Computed values

Compound & Symmetry & Method & Remark & Theoretical E$_{gap}$ [eV] \\
\hline
monoclinic NpBr$_{6}$Cl & C2/m, no. 12 & HSE06 hybrid DFT & - & 1.66 \\
monoclinic CuNiI$_{4}$ & C2, no. 5 & HSE06 hybrid DFT & - & 1.01 \\
PrWN3 & R3c & HSE06 hybrid DFT & 4f levels left out & 2.17 \\
Mg14NiCrO16 & Pmmm & r²SCAN+U & - & 1.16 \\